- LiNaB2N2H10 (P-1): r2SCAN shifted to the HSE06 gap zero-frequency electronic refractive index 1.54, optical dielectric constant 2.36, real part of the complex refractive index at 589 nm 1.55, static electronic birefringence 0.009, optical birefringence at 589 nm 0.011, Abbe coefficient 51
- Tb2SiO4Se (Pbcm): r2SCAN shifted to the HSE06 gap zero-frequency electronic refractive index 2.17, optical dielectric constant 4.70, real part of the complex refractive index at 589 nm 2.24, static electronic birefringence 0.035, optical birefringence at 589 nm 0.038, Abbe coefficient 21
- MgCu2SiTe4 (I-42m): r2SCAN+rVV10 shifted to the HSE06 gap zero-frequency electronic refractive index 2.94, optical dielectric constant 8.64, real part of the complex refractive index at 589 nm 3.61, static electronic birefringence 0.130, optical birefringence at 589 nm 0.270, E_onset (direct absorption, α = 1/μm) 1.69 eV
- C11H12Cl4CuN2 (C2/c): r2SCAN+rVV10 shifted to the HSE06 gap zero-frequency electronic refractive index 1.76, optical dielectric constant 3.09, real part of the complex refractive index at 589 nm 1.80, static electronic birefringence 0.153, optical birefringence at 589 nm 0.177, Abbe coefficient 22
- C9H9ClO3 (P21): r2SCAN+rVV10 shifted to the HSE06 gap zero-frequency electronic refractive index 1.71, optical dielectric constant 2.93, real part of the complex refractive index at 589 nm 1.74, static electronic birefringence 0.251, optical birefringence at 589 nm 0.281, Abbe coefficient 29
- SbH3SO4F6 (P-1): r2SCAN+rVV10 shifted to the HSE06 gap zero-frequency electronic refractive index 1.48, optical dielectric constant 2.19, real part of the complex refractive index at 589 nm 1.49, static electronic birefringence 0.036, optical birefringence at 589 nm 0.037, Abbe coefficient 85
- PaLi3Ge2Se6 (C2/m): r2SCAN shifted to the HSE06 gap zero-frequency electronic refractive index 2.98, optical dielectric constant 8.88, real part of the complex refractive index at 589 nm 3.46, static electronic birefringence 0.335, optical birefringence at 589 nm 0.565, E_onset (direct absorption, α = 1/μm) 2.16 eV
- PbCdKRb (Ama2): r2SCAN shifted to the HSE06 gap zero-frequency electronic refractive index 3.63, optical dielectric constant 13.2, real part of the complex refractive index at 589 nm 3.17, static electronic birefringence 0.875, optical birefringence at 589 nm 1.582, E_onset (direct absorption, α = 1/μm) 0.62 eV
- CeLiKBr5 (C2/c): r2SCAN+U shifted to the HSE06 gap zero-frequency electronic refractive index 1.61, optical dielectric constant 2.61, real part of the complex refractive index at 589 nm 1.63, static electronic birefringence 0.021, optical birefringence at 589 nm 0.022, Abbe coefficient 48
- AuNa2CsO2 (Pnnm): r2SCAN shifted to the HSE06 gap zero-frequency electronic refractive index 1.91, optical dielectric constant 3.64, real part of the complex refractive index at 589 nm 1.97, static electronic birefringence 0.103, optical birefringence at 589 nm 0.122, Abbe coefficient 18
- TcPbF6 (C2/m): r2SCAN shifted to the HSE06 gap zero-frequency electronic refractive index 1.60, optical dielectric constant 2.56, real part of the complex refractive index at 589 nm 1.62, static electronic birefringence 0.014, optical birefringence at 589 nm 0.015, Abbe coefficient 39
- YBa2O3Br (P4/nmm): r2SCAN shifted to the HSE06 gap zero-frequency electronic refractive index 1.90, optical dielectric constant 3.59, real part of the complex refractive index at 589 nm 1.93, static electronic birefringence 0.037, optical birefringence at 589 nm 0.040, Abbe coefficient 39
- C10H18CaCl2F2N2O4 (P2_1): r2SCAN+rVV10 shifted to the HSE06 gap zero-frequency electronic refractive index 1.56, optical dielectric constant 2.44, real part of the complex refractive index at 589 nm 1.58, static electronic birefringence 0.050, optical birefringence at 589 nm 0.054, Abbe coefficient 51
- GeSiAsP (P3m1): r2SCAN+rVV10 shifted to the HSE06 gap zero-frequency electronic refractive index 3.19, optical dielectric constant 10.2, real part of the complex refractive index at 589 nm 3.75, static electronic birefringence 0.201, optical birefringence at 589 nm 0.000, E_onset (direct absorption, α = 1/μm) 2.16 eV
- BaLiK2Br5 (Cmc2_1): r2SCAN+rVV10 shifted to the HSE06 gap zero-frequency electronic refractive index 1.75, optical dielectric constant 3.06, real part of the complex refractive index at 589 nm 1.78, static electronic birefringence 0.015, optical birefringence at 589 nm 0.015, Abbe coefficient 35
- Ni2RaF6 (P-31m): r2SCAN+U shifted to the HSE06 gap zero-frequency electronic refractive index 1.50, optical dielectric constant 2.26, real part of the complex refractive index at 589 nm 1.51, static electronic birefringence 0.000, optical birefringence at 589 nm 0.000, Abbe coefficient 78